Crystal & Symmetry & Functional & Result \\
\hline
TiFeCo$_2$ & Fm-3m & r²SCAN & on-site magnetic moment m_Ti -0.33 Bohr magnetons; on-site magnetic moment m_Fe 3.17 Bohr magnetons; on-site magnetic moment m_Co 1.68 Bohr magnetons \\
Cr$_5$Rh$_6$Ir & Immm & r²SCAN & density of states at the Fermi level with spin-orbit coupling 0.83 per eV per atom; SOC-corrected cohesive energy 4.78 eV/atom \\
Au5Si2Te7 & C2 & r²SCAN+rVV10 & EFG V$_{zz}$ (Si) 1.55 ×10²¹ V/m²; electric field gradient asymmetry η at the silicon nucleus 0.23 \\
Sr2Pt3Al8 & P42/nmc & r²SCAN & mean Bader charge on strontium atoms 1.29 e; mean Bader charge on platinum atoms -4.30 e; mean Bader charge on aluminum atoms 1.29 e \\